aqueous [Ag(NH3)2]⁺, linear, singlet
functional: B3LYP-D4/C-PCM with 12 explicit outer waters
average Ag–N(NH₃) bond distance: 2.135 Å
number of H-bonds donated by the solute to the outer waters: 2
number of hydrogen bonds accepted from outer-sphere water molecules: 0.00